First-principles data

MoPd2 (space group Cmcm) / vdW-DF3-opt1 (remark: doubtful: it includes the strain energy of another functional's geometry) / formation energy per atom: -0.1 eV per atom
Ca4CdHg3Ge4 (space group I-42m) / LAK (remark: doubtful: it includes the strain energy of another functional's geometry) / formation energy per atom: -0.2 eV per atom
Au7CuAl2 (space group I4/mmm) / DFT-PBEsol / formation energy per atom: -0.2 eV per atom
Zr4Fe2Pt2Sb3As (space group C2) / DFT-r2SCAN / formation energy per atom: -0.8 eV per atom
TiSe (space group P-6m2) / r2SCAN-L (remark: doubtful: it includes the strain energy of another functional's geometry) / formation energy per atom: -1.2 eV per atom; vs observed: TiSe (phase not stated): formation enthalpy = -222 kJ/mol (298.15 K, provisional value, uncertainty 42 kJ/mol, phase homogeneity range uncertain, calorimetry)
CaGaBSnO6 (space group R3) / WC (remark: doubtful: this method may have relaxed the cell to another structure than the given one) / formation energy per atom: -2.1 eV per atom
Sn2TiTe2Se4 (space group C2/m) / mBEEF (remark: doubtful: it includes the strain energy of another functional's geometry) / formation energy per atom: -0.4 eV per atom
ScSbO4 (space group P21/c) / AM05 (remark: doubtful: it includes the strain energy of another functional's geometry) / formation energy per atom: -2.3 eV per atom
Ag2ClI (space group I-42d) / DFT-r2SCAN / formation energy per atom: -0.5 eV per atom
Sc4C2SSe (space group P-6m2) / DFT (LDA) (remark: doubtful: it includes the strain energy of another functional's geometry) / formation energy per atom: -1.4 eV per atom
LiCa5Zn5Sn (space group Imm2) / PET-MAD-S 1.6 (machine-learned potential) / formation energy per atom: -0.3 eV per atom
AgHg2AlS4 (space group Ama2) / r2SCAN+D3(BJ) (remark: doubtful: it includes the strain energy of another functional's geometry) / formation energy per atom: -0.5 eV per atom
Mg2CdHg5Se2Te6 (space group P1) / DFT-r2SCAN / formation energy per atom: -0.5 eV per atom
BaSrSn3O8 (space group Cm) / DFT-r2SCAN / formation energy per atom: -2.3 eV per atom
InAlO3 (space group Pnma) / DFT-HSE06 / formation energy per atom: -2.3 eV per atom
AuAg4In (space group P3m1) / DFT-PBEsol / formation energy per atom: 0.0 eV per atom
Sr4MgZnAs4 (space group Cm) / DFT-PBEsol / formation energy per atom: -1.0 eV per atom
Sc4N2Se3 (space group C2/m) / PET-OMAD-S (machine-learned potential) / formation energy per atom: -1.8 eV per atom
Ta8PdPt (space group P-1) / revTPSS (remark: doubtful: it includes the strain energy of another functional's geometry) / formation energy per atom: -0.2 eV per atom
Sc2S3 (space group Fddd) / vdW-DF3-opt1 (remark: doubtful: it includes the strain energy of another functional's geometry) / formation energy per atom: -2.1 eV per atom; vs observed: formation enthalpy = -1171.5 kJ/mol (298 K)
InGaSe3 (space group Cmc21) / PET-OMat-S+D3(BJ) (machine-learned potential) / formation energy per atom: -0.5 eV per atom
BaMg2P2O8 (space group P-3) / r2SCAN+D3(BJ)-ATM (remark: doubtful: it includes the strain energy of another functional's geometry) / formation energy per atom: -3.0 eV per atom
Ti3InAl2 (space group P4/mmm) / vdW-DF3-opt1 (remark: doubtful: it includes the strain energy of another functional's geometry) / formation energy per atom: -0.3 eV per atom
ScBi2SbTe6 (space group Pm), sheet, 1 layer / PET-OMAD-S+D3(BJ) (machine-learned potential) / formation energy per atom: -0.3 eV per atom
Zr3TiTe12 (space group Cm) / HSE06+D3(BJ) (remark: doubtful: it includes the strain energy of another functional's geometry) / formation energy per atom: -0.8 eV per atom
Ca6TiO8 (space group Fm-3m) / MS-PBEl (remark: doubtful: it includes the strain energy of another functional's geometry) / formation energy per atom: -3.0 eV per atom
Y3Sc7 (space group C2/m) / DFT (LDA) (remark: doubtful: it includes the strain energy of another functional's geometry) / formation energy per atom: 0.1 eV per atom
Ca5ZnPb3 (space group P6_3/mcm) / DFT-HSE06 (remark: doubtful: it includes the strain energy of another functional's geometry) / formation energy per atom: -0.5 eV per atom
Cu2ZnTiS4 (space group Pmn2_1) / PET-OMAD-S (machine-learned potential) / formation energy per atom: -0.8 eV per atom
W4ReMo3Sn4 (space group Amm2) / r2SCAN+rVV10 / formation energy per atom: 0.0 eV per atom
Ti4MoWCr6 (space group I4/mmm) / DFT-HSE06 (remark: doubtful: a missing or small moment may come from starting with too little spin, or none) / formation energy per atom: 0.6 eV per atom
Hf6AlInP2 (space group Amm2) / MS-B86bl (remark: doubtful: it includes the strain energy of another functional's geometry) / formation energy per atom: -0.6 eV per atom